Crystal  Case  Functional  Remark  Thermodynamic charge transition level ε(+1/0) referenced to the In0.5Ga0.5As valence band maximum [eV]  Thermodynamic charge transition level ε(-1/-2) referenced to the In0.5Ga0.5As valence band maximum [eV]
Ga on As's site near the interface of Al2O3 on cation-terminated In0.5Ga0.5As(001)  7.9 Å into the In0.5Ga0.5As from interface 2, the lower cation-terminated (001) face of In0.5Ga0.5As against Al2O3, at a site bonded to 2 Ga + 2 In  r2SCAN  one site in one model; one charge is only metastable; the same calculation in HSE06 missed its lab check  -0.21  0.56